HISS predicts that a C DB with three Si nearest neighbours near the interface of SiO2/4H-SiC, polar faces (0.8 Å into the 4H-SiC from interface 2, the C face, (000-1), of 4H-SiC against SiO2, total charge 0, reaction: C• + HF → C-F + H) (remark: one path at one site in one model; not checked against measurements) has an activation barrier in the forward direction of 2.89 eV, an ETS − EFS of 1.28 eV and a reaction energy, ΔE of 1.62 eV.